{"compound": "Zr₂TiSSe₅", "space_group": "Cm, No. 8", "system": "pressurized to 1 GPa", "method": "LDA", "electronic density of states near the Fermi level (within about 0.2 eV) [states/eV per atom]": 0.180}
{"compound": "PbSiS₄", "space_group": "I4̄, No. 82", "system": "pressurized to 3 GPa", "method": "PBEsol", "reciprocal of the direction-averaged inverse hole effective mass [mₑ]": 0.601}
{"compound": "ScInN2", "space_group": "P3m1", "method": "PBEsol", "remark": "without LO-TO splitting", "highest Γ-point phonon frequency [cm^-1]": 560}
{"compound": "ordered Hf₀.₅Ti₀.₅Si", "space_group": "Pmc2₁, No. 26", "system": "uniaxial [100] strain of -2.4%", "method": "CHGNet 0.3.0 (machine-learned potential)", "strain energy [meV atom⁻¹]": 1.870, "applied uniaxial stress (σ > 0 for tension) [GPa]": -1.782}
{"compound": "W₂NCl₈", "space_group": "P1̄, No. 2", "system": "biaxial ε∥ = +2%, (001) plane", "method": "PBE", "calculated bandgap energy [eV]": 0.0}
{"compound": "hexagonal molybdenum disilicide", "system": "uniaxial [11̄00] strain of +0.8%", "method": "HSEsol", "calculated bandgap energy [eV]": 0.5}
{"compound": "TaNbO5", "space_group": "P1", "method": "r2SCAN", "calculated bandgap energy [eV]": 3.1}
{"compound": "ordered SnSe₀.₂₅Te₀.₇₅", "space_group": "P4/mmm, No. 123", "system": "biaxial ε∥ = -3%, (001) plane", "method": "PET-OMat-S (machine-learned potential)", "strain energy [meV atom⁻¹]": 21.39, "⟨σ∥⟩ (tension positive) [GPa]": -3.977}